Simulation summary

PET-OMAD-S (machine-learned potential) predicts that Cs3AgBr4 (#221) (remark: doubtful: the cell and its end members may not have kept one structure) has a ΔH_mix relative to AgBr (Fm-3m) and CsBr (Fm-3m) of 176.8 meV per atom.